First-principles data

Calculations on a Ta(Zr) center in monoclinic ZrO2 (charge 0, spin 1/2, about C1 symmetry, nucleus: Zr with 7 O at 2.05 to 2.28 Å, 3.44 Å from the atom with the most spin) with PBEsol on HSE06 geometries (remark: hardly checked against measurements for such a metal; the isotropic part is numerically unsure by about 3 MHz; the isotropic part lacks core polarization) yield an a_iso(⁹¹Zr) of -13.1 MHz.